DFT results

- F4YbZn [No. 14]: r2SCAN F 2p electron count per atom (filled states) 5.6, normalized first moment of the occupied F 2p projected density of states about E_F -6.72 eV
- FeCo2Rh9 [P4/mmm]: r2SCAN bulk elastic modulus 249 GPa
- Al3Sc2Y [No. 123]: r2SCAN real permittivity ε′ at 633 nm -0.73, ε″(633 nm) 30
- La3Rh4Si4 [No. 71]: r2SCAN wavelength of the dip in reflectivity 530 nm, minimum reflectance of the dip 40 %